Computed values

| Compound | Method | Shortest adsorbate-to-substrate C–Rh bond distance [angstrom] | Largest C-C bond length inside the adsorbate [angstrom] | C–H bond length in the adsorbate [angstrom] |
|---|---|---|---|---|
| CHCCHCHCC adsorbed on the Rh (100) facet | rev-vdW-DF2 | 2.00 | 1.46 | 1.10 |